Computed values

According to PBEsol, ordered TlMg₀.₅Zn₀.₅H₃ (Fm3̄m, No. 225) (+1.6% isotropic strain within the (110) plane) has a mean electron mass of 0.25 m_e.
According to LDA, Li2SrNb2O7 (I4/mmm) (+1% uniaxial strain along [001]) has a mean electron mass of 0.40 m_e.
According to LDA, YNbO4 (Cmmm) (at 2.5 GPa) has a mean electron mass of 0.86 m_e.
At the r2SCAN level, MnO2 (P42nm) (at 8 GPa) shows a mean electron mass of 1.22 m_e.
According to PBEsol, ferroelectric orthorhombic hafnium dioxide (+2% isotropic strain within the (001) plane) has a mean electron mass of 1.77 m_e.
According to PBE, ordered Ba₀.₅Sr₀.₅FCl (Imma, No. 74) ([010] axis strained by +1%, remaining dimensions unchanged) has a mean electron mass of 0.60 m_e.
At the PBEsol level, Cd₄HfSnO₈ (P2/m, No. 10) shows a mean electron mass of 0.18 m_e.
According to LDA, LuNbP2I2 (Pm) (+4.5% biaxial strain in the (100) plane) has a mean electron mass of 1.06 m_e.
According to PBE, Na₄AuCuP₂ (C2/m, No. 12) (+1.5% isotropic strain within the (100) plane) (remark: doubtful) has a mean electron mass of 0.24 m_e.
According to PBEsol, CdZrO3 (R3c) has a mean electron mass of 0.41 m_e.
According to r2SCAN, CdHgZnTe₃ (P3m1, No. 156) has a mean electron mass of 0.05 m_e.
According to GLLB-SC, an atomically thin sheet of ordered AlTe₀.₂₅Se₀.₅S₀.₂₅ has a mean electron mass of 0.50 m_e.